Computed values

Ru(0001), with a full layer of H in fcc hollows, C atom (bonded to H and C, and to 2 Ru of the surface) of intact adsorbed C2H2, coverage 0.99 per nm² / RPBE ΔSCF on r2SCAN+rVV10 geometries (remark: not checked against measurements; at best metastable, as a reacted form is lower; a bond of the surface opens) / vacuum-referenced C 1s binding-energy shift ΔE_b (adsorbate-free work function φ added) from C attached to H and C in gaseous C2H2 -2.81 eV
amorphous In-Ga-Zn oxide (In:Ga:Zn = 3:2:1), O atom (of a hydroxyl; neighbours In at 2.07 Å (which has 5 O), In at 2.14 Å (6 O); H at 0.976 Å; 0.98 Å from the defect) at interstitial H (charge +1; as a hydroxyl; nearest metals In at 2.6 Å, Ga at 2.6 Å, In at 2.8 Å, In at 3.1 Å and In at 3.1 Å) / LAK with a full core hole on r2SCAN geometries (remark: such values missed their lab check; a learned potential made the glass; includes a lasting rearrangement of the glass) / O K-edge XANES onset shift (same atom, with defect minus without) 0.86 eV / O K-edge absorption centroid shift relative to the same atom without the defect 0.98 eV
(2×1)-reconstructed Si(100) surface with one Si–OH and one Si–H per dimer, all Si–OH on the same side of the row, Si atom (in SiH2; bonded to 2 H, and to 2 O of the surface) of the adsorbed product of the step O-H* + O-SiH2Cl* → (O)2SiH2* + HCl (earlier: SiH2Cl2 binds at O-H and loses Cl as HCl), at a coverage of 0.85/nm² / PBEsol ΔSCF on r2SCAN+rVV10 geometries (remark: its lab check passed, but had no case like this; the surface is metastable, as it has a lower form; the product may have lower forms) / Si 2p3/2 core-level binding energy (CLBE, from the surface's pre-adsorption vacuum level, aligned to one measured peak) 106.25 eV / E_B(Si 2p3/2) − E_B(substrate Si 2p3/2) 2.54 eV
P6₃mc phase of InN with 1.39% of its nitrogen atoms replaced by sulfur (4.5×10²⁰ cm⁻³), neutral dopants arranged periodically, fixed undoped r2SCAN cell, without spin-orbit interaction / TASK on r2SCAN geometries (remark: the same calculation in HSE06 missed its lab check) / shift of the absorption onset to higher energy on filling the rigid bands of the undoped host with as many electrons 1.279 eV / Drude effective mass of the dopant-free host with as many conduction electrons, modelled with rigid bands 0.308 m0 / rigid-band unscreened plasma energy of the pristine host at equal electron density 1.41 eV
SiHI2 adsorbed on the Si-terminated NbSi2(10-12) surface pre-covered by 16.3 F nm⁻², 1.53 nm² surface supercell / optB88-vdW//rev-vdW-DF2 (remark: the same calculation in rev-vdW-DF2 missed its lab check on clean surfaces; the surface itself rearranges; the layer rearranges into a lower form than its reference; the layer has a lower arrangement that the search missed; may include a further rebuilding of the surface) / formation energy E_f with respect to gaseous HI, SiH4 and H2 -2.46 eV
Si3H8* → SiH3SiH2* + SiH3* on PF3-precovered (4.3 nm⁻²) Co/Si-terminated CoSi(100), 1.17 nm² surface supercell / harmonic transition-state theory on RPBE//rev-vdW-DF2 (remark: only an estimate, as no saddle converged) / log10 of the forward rate constant in s⁻¹ at 200 °C -4.8 / log10 of the forward rate constant in s⁻¹ at 300 °C -1.7 / log10 of the forward rate constant in s⁻¹ at 400 °C 0.4 / log10 of the site-normalized backward rate constant in s⁻¹ at unit coverages, 300 °C 1.9 / log10 of the probability of reaction per impinging gas molecule at 300 °C, provided the layer does not block it -20.6
Ga vacancy near the interface between HfO2 and GaAs(110), distance 3.3 Å into GaAs from interface 2, (110) lower face of GaAs meeting HfO2, site coordinated by 4 As / HISS (remark: one site in one model; a metastable level in HSE06; a broken-symmetry spin state; the same calculation in HSE06 missed its lab check) / energy of the 0/-1 transition level relative to the valence-band edge of GaAs 0.16 eV / energy of the -1/-2 transition level relative to the valence-band edge of GaAs 0.59 eV
I transfer from adsorbed SiFI2 to the Mo/Si-terminated tetragonal MoSi2(110) surface to give SiFI* and I* / rev-vdW-DF2 (remark: this method missed its lab check; the top lies below the separated reactants or products) / activation energy from the adsorbed reactant 0.15 eV
one Fe adatom at the triangular-microfaceted B step of the Hf(0001) surface / transition-state theory on r2SCAN+rVV10 with PBEsol's prefactor (remark: this method missed its lab check on barriers; the adatom is metastable, as it's lower once it enters or rearranges the surface; functionals disagree on its spin; the slab's magnetism may be an artefact) / per-path rate constant for interlayer hopping down the step at 25 °C 2.4e-07 s⁻¹ / per-path rate constant for interlayer hopping down the step at 100 °C 0.0017 s⁻¹ / per-path rate constant for interlayer hopping down the step at 250 °C 43 s⁻¹ / per-path rate constant for interlayer hopping down the step at 400 °C 12000 s⁻¹
amorphous Ga-Zn-O with Ga:Zn = 2:1, O atom (neighbours Ga at 1.81 Å (which has 4 O), Ga at 1.86 Å (5 O), Zn at 2.00 Å (4 O)), melt-quench model no. 1, without defects, 1 eV smearing, energy calibration from the experimental ZnO peak position / LAK with a full core hole on r2SCAN geometries (remark: such values missed their lab check; a learned potential made the glass) / onset energy of the oxygen K-edge NEXAFS spectrum at the 0.25 Mb level 532.35 eV / centre of gravity of the oxygen K-edge X-ray absorption spectrum over 528–548 eV 539.01 eV / O K-edge XAS peak position (1st of 3 peaks) 534.7 eV / O K-edge photoabsorption peak location (no. 2 of 3) 540.3 eV / O K-edge XANES peak position (peak 3 of 3) 543.4 eV
InP, Si–vacancy complex (Si_{In}–Va_{P}), charge +1, Cs symmetry, local vibrational mode: the 4th highest of 5, in a phonon gap / DFT (r2SCAN) / fraction of the mode's kinetic energy localized on the defect's Si atom 0.23 / kinetic energy fraction of the mode localised on the largest contributor of the 3 P neighbours at 2.29 Å from the defect Si 0.21 / modal KE fraction (nearby In, maximum of 3 values) 0.07 / 2nd largest fractional contribution to the mode kinetic energy among the 3 P neighbours 2.29 Å away from the Si of the defect 0.06 / squared amplitude of the normalised mass-weighted eigenvector on a nearby In atom (2nd largest value among 3 such atoms) 0.06 / fraction of the mode's kinetic energy on a P atom 2.29 Å from the defect's Si atom (3rd largest fraction among 3 such atoms) 0.06
HfC (Fm-3m), vacancy-assisted Os migration, replacing carbon, with a carbon-site vacancy as its partner / DFT (r2SCAN) (remark: this method missed its lab check) / diffusion activation energy at constant vacancy concentration 2.28 eV
amorphous Ga-Zn oxide (Ga:Zn = 1:1), O atom (neighbours Ga at 1.88 Å (which has 4 O), Ga at 1.89 Å (4 O), Zn at 1.92 Å (4 O)), defect-free, quenched sample 6, 1 eV broadening, energy scale calibrated to ZnO's measured peak / r2SCAN with a full core hole (remark: not checked against measurements; a learned potential made the glass) / cross section at the 1st of 3 maxima in the O K-edge NEXAFS spectrum 1.22 Mb / absolute height of the 2nd of 3 peaks in the oxygen K-edge absorption spectrum 1.00 Mb / peak absorption cross section σ_peak at the oxygen K edge (3rd peak out of 3) 0.61 Mb
amorphous In-Ga-O with In:Ga = 1:2, O atom (bonded to 2 In and 2 Ga; 3.71 Å from the defect) at an O vacancy holding one H (charge -1; as H on metal; the missing O was bonded to 1 In and 3 Ga; nearest metals Ga at 1.4 Å, Ga at 2.0 Å, Ga at 2.3 Å, In at 3.1 Å and Ga at 3.3 Å) / DFT (r2SCAN) (remark: not checked against measurements; a learned potential made the glass; metals trap two of the electrons, and in HSE06 such forms are almost never as stable as charge +1; without the cell's charged background, about 0.2 eV higher per unit of positive charge; with the core hole its sign may differ) / initial-state contribution to the O 1s binding energy shift from the average over O atoms in the defect-free film -0.31 eV / initial-state ΔBE(O 1s) vs. the same atom without the defect -0.52 eV
O vacancy near the Al2O3/4H-SiC(0001) interface, 3.4 Å into the amorphous Al2O3 from interface 1, the Si face, (0001), of 4H-SiC against Al2O3, total charge +1, reaction: H in the O vacancy → the vacancy + H on a nearby anion / hybrid DFT (HSE06) (remark: one path at one site in one model; may include a change elsewhere in the stack; more than one step, with one saddle converged; not checked against measurements) / E_a,fwd 2.85 eV
gas-phase dissociative ionization e⁻ + V(NHMe)4 → V(NHMe)3 + NHMe⁺ (rearranged) + 2 e⁻ / r2SCAN-D4//ωB97X-D3(BJ) (remark: not checked against measurements) / thermochemical reaction threshold ΔE(0 K) 9.44 eV